DFT results

Calculations on the gas-phase dissociation Se(vinyl)2⁻ → Se(vinyl)⁻ + C2H3 with ωB97M-V//ωB97X-D3(BJ) (remark: not checked against measurements; the ion is at best metastable) yield an E_diss at 0 K of 0.25 eV.
With RPBE//r²SCAN+rVV10, we obtain for the reaction N-AlCl2* + H → N-AlCl* + HCl (ligand's removal by a hydrogen atom; following N-H* + AlCl3 → N-AlCl2* + HCl; the grafted Al is bonded to one N and two NH2 of the surface) on AlN(10-10) fully covered by NH2 on the top Al sites and H on the top N sites, one per site (0.93 nm² surface cell) (remark: not checked against measurements) an E_a from the adsorbed state of 0.38 eV, a transition state energy with respect to the isolated reactants of 0.51 eV, a backward barrier from the adsorbed products of 0.19 eV and an overall energy barrier including desorption (largest rise from any state to a later one) of 0.51 eV.
Calculations on gaseous SiF3(OtBu)⁺ (doublet, cation of: (tert-butoxy)trifluorosilane) with ωB97X-D3(BJ) yield a shortest centre–ligand Si–F bond distance of 1.551 Å, a longest center-to-ligand Si–F distance of 1.565 Å, a Si–O distance of 1.674 Å, a smallest ∠(F–Si–F) of 111 °, a largest angle subtended at Si by two F atoms of 113 ° and a smallest angle subtended at silicon by its fluorine and oxygen neighbours of 105 °.
Calculations on (1,5-cyclooctadiene)(ethylcyclopentadienyl)iridium adsorbed on α-cristobalite SiO2(101) with 4.9 single silanols per nm² (molecularly adsorbed at 0.61 per nm²) with r²SCAN+rVV10 yield a slab deformation energy of 0.17 eV, an adsorbate strain energy (distortion/interaction analysis) of 0.05 eV, an interaction energy between the distorted adsorbate and distorted surface of -1.24 eV and a dispersion component of the adsorption energy from the nonlocal correlation functional of -0.54 eV.
Calculations on Co_i in polar orthorhombic ZrO2 with r²SCAN with HSE06 band edges (remark: a lower state may be missing; such peaks were too low in GaN) yield a luminescence peak if a centre of charge +2 captures an electron radiatively of 1.78 eV.
With PBE0-D3(BJ), we obtain for the gas-phase reaction IrI → Ir + I (remark: not checked against measurements; spin-orbit coupling is treated only roughly) a reaction enthalpy for bond cleavage at 298 K of 256.5 kJ/mol and a ΔS of reaction at T = 298 K and p = 1 bar of 100 J/(mol K).
With transition-state theory on r²SCAN+rVV10 (no better than guessing on published processes), we obtain for the initial uptake of HfCl4 after the inhibitor CF3COOH (100 Pa; a full layer wherever it stays) on clean W(110) vs. amorphous SiO2 with 4.1 OH/nm² (precursor pressure at the surface 10 Pa) (remark: this method missed its lab check on sticking probabilities; first steps on ideal surfaces, not a film's selectivity; one patch of a glass that a learned potential made; the slab has a lower form; this approach missed its lab check on selectivity; uptake on W(110) is rough) a lg of the substrate-to-substrate uptake rate ratio, W(110) divided by SiO2, T = 150 °C of 0.0 and a lg of the substrate-to-substrate uptake rate ratio, W(110) divided by SiO2, T = 250 °C of -1.0.
Calculations on a Si monovacancy near the interface between SiO2 and Si(110) (8.6 Å from interface 1 into the Si, bonded to 4 Si atoms) with r2SCAN (remark: one site in one model; shallow levels aren't counted) yield a stable defect charge at E_F − E_V = 0, with E_V that of Si of 0.00 e and an equilibrium charge state at E_F = E_C in Si of -2 e.